{"formula": "Ta3Mo3C4", "sg": "P4mm", "case": "(110) surface, 8.8 Å film", "xc": "r2SCAN+SOC", "density of states within about 0.2 eV of the Fermi energy [states/eV per atom]": 0.468}
{"formula": "orthorhombic CoLuH3", "sg": "Cmcm, No. 63", "case": "(100) surface plane, 5.3 Å thin film", "xc": "HSE06", "density of states within about 0.2 eV of the Fermi energy [states/eV per atom]": 0.101, "maximum atom-resolved spin moment [Bohr magnetons]": 1.606}
{"formula": "hexagonal BiSF", "sg": "P6_3mc, No. 186", "xc": "HSE06", "calculated largest spacing between adjacent energy levels near the Fermi level [eV]": 2.346, "calculated energy gap between occupied and unoccupied states [eV]": 2.346}
{"formula": "tetragonal zirconium monosulfide", "sg": "P4/nmm, No. 129", "case": "(100) surface plane, 8.9 Å thin film", "xc": "PET-OMAD-S (machine-learned potential)", "surface formation energy [J/m^2]": 1.38}
{"formula": "RhSr2", "case": "(111) film, thickness of about 8 Å, with substitution of the outermost Sr by Na", "xc": "PBEsol+DMFT", "largest screened d-shell local moment in the paramagnetic phase [Bohr magnetons]": 0.006, "max. instantaneous d moment [Bohr magnetons]": 0.812}
{"formula": "anti-NiAs-type niobium nitride", "case": "Ag-on-Nb substitution (Ag_Nb), site fraction 1/18", "xc": "r2SCAN+SOC", "density of states within about 0.4 eV of the Fermi energy [states/eV per atom]": 0.242}
{"formula": "cubic Hf3La2O9", "sg": "I23, No. 197", "xc": "r2SCAN+D3(BJ)-ATM", "calculated largest spacing between adjacent energy levels near the Fermi level [eV]": 3.284, "calculated energy gap between occupied and unoccupied states [eV]": 3.284}
{"formula": "tetragonal ZrCuP2", "sg": "P4/nmm, No. 129", "case": "(100) surface plane, 5.3 Å thin film", "xc": "BLYP", "work function φ [eV]": 4.00}
{"formula": "tetragonal Ga3AgBa", "sg": "I4mm, No. 107", "case": "neutral Ba vacancy defect (v_Ba), supercell size: 25 atoms", "xc": "rev-vdW-DF2", "density of states within about 0.4 eV of the Fermi energy [states/eV per atom]": 0.457}
{"formula": "Ti3SiO8", "sg": "Cm", "case": "Hf substituting for Ti (5-fold site), 1 in 9", "xc": "r2SCAN+D3(BJ)-ATM", "remark": "doubtful: it includes the strain energy of another functional's geometry", "ΔE_sub [eV]": -0.42}
{"formula": "Ti3NbAl12", "sg": "Im-3m", "xc": "SCAN", "density of states within about 0.4 eV of the Fermi energy [states/eV per atom]": 0.540}
{"formula": "tetragonal MnSr2Te2F2", "sg": "P-4m2, No. 115", "case": "Bi-on-Mn substitution (Bi_Mn), site fraction 1/4", "xc": "PBEsol", "total magnetization of the cell [Bohr magnetons]": 4, "maximum atom-resolved spin moment [Bohr magnetons]": 4.095}